{"compound": "interstitial C at the Σ3 (111)[1-10] symmetric tilt grain boundary in fluorite NiSi2", "system": "A = 0.88 nm² per solute", "method": "PBEsol", "remark": "not checked against measurements", "segregation energy from an interstitial site in bulk NiSi2 (negative if bound) (most stable site) [eV]": -1.17}
{"compound": "interstitial H at the metastable form of the coincidence interface of Si-terminated NiSi2(111) with O-terminated α-quartz SiO2(0001)", "system": "1 solute per 0.88 nm², 7:4 surface unit cell match, twist angle 19.1°, SiO2 strain 2.4% and 2.4%", "method": "PBEsol", "remark": "not checked against measurements; an idealized interface, with no sites tried inside the SiO2; the partner has distorted; the clean interface may be only metastable", "segregation energy from an interstitial site in bulk NiSi2 (negative if bound) (most stable site) [eV]": -1.57}
{"compound": "interstitial N at the coincidence interface of Si-terminated NiSi2(111) with Ta-terminated WC-type TaN(0001)", "system": "most stable interstitial site, one solute atom per 0.88 nm², matched at 7:12 surface cells, rotated by 10.9°, TaN strained by -1% and -1%", "method": "r2SCAN", "remark": "not checked against measurements; an idealized interface, with no sites tried inside the TaN", "segregation energy from an interstitial site in bulk NiSi2 (negative if bound) [eV]": -2.32}